Calculations on the aqueous cleavage of the Si-O bond of Si(CH3)3-OSi(OH)3 (a cluster model of a silylated oxide or low-k film) by acid hydrolysis with H3O⁺ (3 further explicit waters, etchant at 1 mol/L, direct path with no adduct) with ωB97M-V/C-PCM//B3LYP-D4 (remark: this method missed its lab check; the change with temperature is unreliable; probably too high, as the hydronium must stay beside the bond) yield a log10(k<sub>Eyring</sub>/s⁻¹) per bond at 80 °C with 1 mol/L etchant of -2.4 and a log10(k<sub>Eyring</sub>/s⁻¹) per bond at 160 °C with 1 mol/L etchant of -1.3.
Calculations on the aqueous cleavage of the Si-C bond of Si(OH)3-C2H5 (a cluster model of a low-k film, as made or after a plasma) by OH⁻ (3 further explicit waters, etchant at 1 mol/L, associative path) with LC-ωPBE-D3(BJ)/SMD//B3LYP-D4 (remark: this method missed its lab check; the change with temperature is unreliable) yield a log10(k<sub>Eyring</sub>/s⁻¹) per bond at 80 °C with 1 mol/L etchant of -10.7.